{"compound": "gaseous Zn(Me-amd)2⁻", "system": "doublet, rearranged, anion of: bis(N,N'-dimethylacetamidinato)zinc", "method": "ωB97X-D3(BJ)", "remark": "the ion is at best metastable", "energy of zero-point vibrations [eV]": 7.104}